Task: estimate the rev-vdW-DF2 result for Al(C2H5)(acac) adsorbed on Al/Rh-terminated RhAl(110) (acac: acetylacetonate).
Answer: shortest interfacial Al–Rh bond, adsorbate Al to surface Rh 2.50 Å, minimum Al-Al bond length between adsorbate and surface 2.76 Å, shortest interfacial C–Rh bond, adsorbate C to surface Rh 2.23 Å, shortest interfacial O–Al bond, adsorbate O to surface Al 1.87 Å, d(Al–C) in the adsorbate 1.96 Å and d_max(C-C) within the adsorbate 1.54 Å